Simulation summary

* CuRu3Sc4 (P4/mmm, #123): r²SCAN free-carrier plasma frequency 4.82 eV, root-mean-square Fermi velocity 5.49 ×10⁵ m/s, λ × ρ_0 12.9 ×10⁻¹⁶ Ω m², min. plasma freq. 4.68 eV, max. plasma freq. 5.09 eV, resistivity–mean free path product along the best axis 12.9 ×10⁻¹⁶ Ω m²
* Y4GeP3 (Pm-3m): r²SCAN absorption cross section per unit volume of a small sphere in water from 400 to 700 nm 16 μm²/μm³, absorption cross section per unit volume of a small sphere in water from 700 to 1350 nm 12 μm²/μm³
* CaPt4Ge12 (Im-3): r²SCAN absorption cross section per unit volume of a small sphere in water from 400 to 700 nm 15 μm²/μm³, absorption cross section per unit volume of a small sphere in water from 700 to 1350 nm 5.2 μm²/μm³
* CaLa2YSe4 (P2/m): r2SCAN+rVV10 elastic constant C11 121 GPa, elastic constant C12 36.1 GPa, elastic constant C13 58.3 GPa, elastic constant C22 121 GPa, elastic constant C23 58.7 GPa, elastic constant C33 103 GPa
* CaFNSr (R3m, #160): r²SCAN atomic volume 17.1 Å3/atom
* KNb3O12Se2 (Pbcm, #57): r²SCAN energy above hull (E_hull) 0.0 meV/atom, cohesion energy 5.49 eV/atom, mass density 4.32 g/cc
* C2S2Sc3Zr (P3m1, #156): r²SCAN D(E_F) 0.27 per eV per atom
* MnCrTi3(PO4)6 (P1): r2SCAN+U formation energy per atom -2.67 eV/atom
* Al4MgY (P-3m1, #164): r²SCAN atomic volume 19.2 Å3/atom
* Li5Pd6Sn (Cmmm): r²SCAN number of electrons in occupied 4d states per Pd atom 9.5, normalized first moment of the occupied Pd 4d projected density of states about E_F -2.74 eV, number of electrons in occupied 5s states per Sn atom 1.4, normalized first moment of the occupied Sn 5s projected density of states about E_F -8.13 eV, number of electrons in occupied 5p states per Sn atom 2.7, normalized first moment of the occupied Sn 5p projected density of states about E_F -3.84 eV
* K2NpSbSe4 (P2/m, #10), 237Np Mössbauer parameters: r2SCAN+rVV10 Np isomer shift relative to NpAl2 23 mm/s
* Tl2HgNpBr8 (P2/m): r2SCAN+U formation energy per atom -1.14 eV/atom
* FeSb2Sc6 (P-62m, #189): r²SCAN mean Bader basin volume V_Bader of Sc 14.0 Å^3, mean Bader basin volume V_Bader of Fe 37.1 Å^3, mean Bader basin volume V_Bader of Sb 39.3 Å^3
* Ba2InAl4Ge3 (P-4m2): r²SCAN absorption cross section per unit volume of a small sphere in water from 400 to 700 nm 12 μm²/μm³, absorption cross section per unit volume of a small sphere in water from 700 to 1350 nm 4.7 μm²/μm³
* CeH6IrNa (F-43m, #216): r²SCAN D(E_F) 0.37 per eV per atom
* MnO6TaW (P4_2nm, #102): r2SCAN+U logarithmic derivative of the magnetic moment with respect to volume 0.17, bulk modulus −V(∂P/∂V) 196 GPa